Calculated properties

Q: What does harmonic transition-state theory on RPBE//rev-vdW-DF2 give for Al(CH3)2Cl* → Al(CH3)Cl* + CH3* on CH3-precovered (7.5 nm⁻²) Al/Ni-terminated NiAl(110) (simulation cell of 0.94 nm² in the surface plane) (remark: an adsorbed state may be short-lived; the layer has a lower arrangement that the search missed; the barrier may be far too high, as the path may not begin at the reactant's lowest pose; the saddle has no imaginary mode on a rigid slab; the layer rearranges into a higher form than its reference, and a lower one may exist; may be too fast, as any rise to the separated fragments isn't counted; the reactant is unbound in this method, so this means little)?
A: The 200 °C forward rate constant, log10(k/s⁻¹) is -13.9, the 300 °C forward rate constant, log10(k/s⁻¹) is -9.8 and the 400 °C forward rate constant, log10(k/s⁻¹) is -6.9.